complex of added fluorine and a trivalent silicon center (back-bonded to three O) near the interface in SiO₂-covered polar-face 4H-SiC, 4.6 Å into a-SiO₂ from interface 1 (a-SiO₂ on Si-face (0001) 4H-SiC)
functional: r2SCAN
remark: one site in one model; the site was built around H, so may be tight; a lower structure may be missing; not checked against measurements
binding energy (positive if bound) relative to interstitial F 3.2 Å into the amorphous SiO2 (Fermi level at the VBM of 4H-SiC): 4.42 eV
binding energy (positive if bound) relative to interstitial F 3.2 Å into the amorphous SiO2 (Fermi level at mid-gap of 4H-SiC): 4.42 eV
binding energy (positive if bound) relative to interstitial F 3.2 Å into the amorphous SiO2 (Fermi level at the CBM of 4H-SiC): 3.32 eV